At the ωB97M-V//ωB97X-D3(BJ) level, the gas-phase protolysis CoCp(CO)2 + HCOOH → Co(HCOO)(CO)2 + CpH shows an Eckart-barrier tunnelling transmission coefficient at 100 °C for the highest saddle point along the triplet reaction path of 2, an Eckart-barrier tunnelling transmission coefficient at 200 °C for the highest saddle point along the triplet reaction path of 1.6, an Eckart-barrier tunnelling transmission coefficient at 300 °C for the highest saddle point along the triplet reaction path of 1.4 and an Eckart-barrier tunnelling transmission coefficient at 400 °C for the highest saddle point along the triplet reaction path of 1.3.